Task: estimate the r²SCAN+U result for orthorhombic CrFe3Li4O8 (C222).
Answer: calculated energy band gap 2.0 eV